DFT results

Within HISS, interstitial H in non-crystalline InGaZnO<sub>4</sub> (sample #7 (168 atoms), Fermi level at the CBM, relative to ½H<sub>2</sub>) (remark: a learned potential made the glass; not checked against measurements; includes a lasting rearrangement of the glass) is found to have a defect formation energy at the lowest-energy site (q = -1, OH beside two trapped electrons) of -0.53 eV.